Computed values

Crystal; Space group; Functional; Result
TiCuGaSi; P4/nmm, #129; DFT (r2SCAN); "per-atom electron population of the occupied Ga(4p) states 2.2; normalized first moment of the occupied Ga 4p projected density of states about EF -3.74 eV; per-atom electron population of the occupied Si(3p) states 3.1; normalized first moment of the occupied Si 3p projected density of states about EF -3.53 eV"
Ba2PtO3; Immm; DFT (r2SCAN); "average volume of barium atoms by Bader partitioning 23.3 Å^3; average volume of platinum atoms by Bader partitioning 19.0 Å^3; average volume of oxygen atoms by Bader partitioning 13.4 Å^3"
Sc5In2Bi2; Cmce; r²SCAN+rVV10; net magnetization 0.1 μB per atom
CeFe9Si4; I4/mcm, #140; DFT (r2SCAN); "nearest-neighbour Fe–Fe distance 2.39 Å; minimum iron–silicon bond distance d_min 2.43 Å; minimum cerium–silicon bond distance d_min 3.30 Å"
ScTiCo; P-62m, #189; DFT (r2SCAN); interband ε2 averaged over 800–2500 nm 26
Rb3Pa2UN6; C2/m, #12; DFT (r2SCAN); "hull distance 3 meV per atom; atomisation energy per atom 5.40 eV atom⁻¹; crystal density 7.69 g/cm^3; heat of formation with spin-orbit effects included -1.331 eV atom⁻¹"
Cu11Ga; Cmmm, #65; DFT (r2SCAN); "elastic constant C11 193 GPa; elastic constant C12 140 GPa; elastic constant C13 141 GPa; elastic constant C22 191 GPa; elastic constant C23 143 GPa; elastic constant C33 190 GPa"
HgZn(AsO4)(OH); Pnma, #62; r²SCAN shifted to the HSE06 gap; "refractive index for 589 nm light polarised parallel to the a-axis 1.90; nb(589 nm) 1.90; nc(589 nm) 2.00"